Calculated properties

| compound | symmetry | system | theory | result |
|---|---|---|---|---|
| Rh₅Ge₃ | Cmmm | - | hybrid DFT (HSE06) | lowest optical phonon at the zone centre (negative if imaginary) -49.26 cm⁻¹ |
| CaMg2Ag2 | I4/mmm | +2% biaxial strain in the (100) plane | vdW-DF2 | lowest optical phonon at the zone centre (negative if imaginary) 65.28 cm⁻¹ |
| Sn₃CuBa | I4mm | +1% biaxial strain in the (100) plane | DFT (r2SCAN) | lowest optical phonon at the zone centre (negative if imaginary) 65.58 cm⁻¹ |
| GaIrNbLi | F4̄3m | - | PET-MAD-S 1.6+D3(BJ) (machine-learned potential) | lowest optical phonon at the zone centre (negative if imaginary) 183.8 cm⁻¹; mean lattice thermal conductivity at 300 K 16.02 W/(m K); mean lattice thermal conductivity at 300 K with a single isotope of each element 16.29 W/(m K) |
| Li3NbO4 | I4/mmm | - | DFT (PBEsol) | lowest optical phonon at the zone centre (negative if imaginary) -136.8 cm⁻¹ |
| ordered Ga₀.₂In₀.₈N | I4/m | - | DFT (r2SCAN) | lowest optical phonon at the zone centre (negative if imaginary) -175.4 cm⁻¹ |
| pyrite-type PbO₂ | - | - | WC | lowest optical phonon at the zone centre (negative if imaginary) -82.50 cm⁻¹ |
| ordered Hf₀.₂Zr₀.₈ | Immm | +2% biaxial strain in the (010) plane | DFT (r2SCAN) | lowest optical phonon at the zone centre (negative if imaginary) 74.36 cm⁻¹ |
| LaCaCsCl₆ | P312 | on the lattice of CsCaLaBr6 | DFT (r2SCAN) | lowest optical phonon at the zone centre (negative if imaginary) 25.62 cm⁻¹; mean electronic relative permittivity 2.189; long-wavelength refractive index (mean over directions) 1.480; birefringence (extraordinary less ordinary index) -0.072 |
| ordered Ga₀.₂₅Al₀.₇₅As₀.₅P₀.₂₅Sb₀.₂₅ | Pm | +1% biaxial strain in the (001) plane, other dimensions held | PET-OMAD-S (machine-learned potential) | lowest optical phonon at the zone centre (negative if imaginary) 53.24 cm⁻¹ |
| Ta₂Mg₃CaN₆ | P1 | - | DFT (PBEsol) | lowest optical phonon at the zone centre (negative if imaginary) 132.7 cm⁻¹; mean electronic relative permittivity 5.391; long-wavelength refractive index (mean over directions) 2.322 |
| CdZn4SSe4 | I-4m2 | - | WC | lowest optical phonon at the zone centre (negative if imaginary) 30.15 cm⁻¹ |
| ordered Hf₀.₅Zr₀.₅S₁.₅Te₀.₅ | Cm | +1.5% biaxial strain in the (100) plane, other dimensions held | r2SCAN+D3(BJ) | lowest optical phonon at the zone centre (negative if imaginary) 62.45 cm⁻¹ |
| Au₂NiSi | I4̄m2 | - | DFT (r2SCAN) | lowest optical phonon at the zone centre (negative if imaginary) -133.9 cm⁻¹ |
| NiAlO3 | R-3 | - | PET-OMat-S (machine-learned potential) | lowest optical phonon at the zone centre (negative if imaginary) 226.9 cm⁻¹ |
| ZrLi₄S₄ | I4̄2m | - | optB88-vdW | lowest optical phonon at the zone centre (negative if imaginary) 116.8 cm⁻¹ |